First-principles data

[r²SCAN] Pd5Au7 (P2/m): V/N = 16.4 Å^3/atom
[r²SCAN] Cu₂CdGeSe₂S₂ (C2): ε_elec from r2SCAN = 9.71